Calculated properties

crystal  case  method  remark  net growth per cycle (GPC) of Cu at 200 °C [atoms/nm²]
ABC-type thermal ALD of Cu on Cu(111) (A = [CuI]3, B = HI, C = H2)  doses: 10 Pa for 2 s then 100 Pa for 10 s then 100 Pa for 10 s, with 5 s purges  a mean-field microkinetic model on rev-vdW-DF2 (worse than guessing on published processes)  this model missed its lab check; growth may be false or begin too cold, as the functionals may put it too far downhill; no growth of Cu  0.00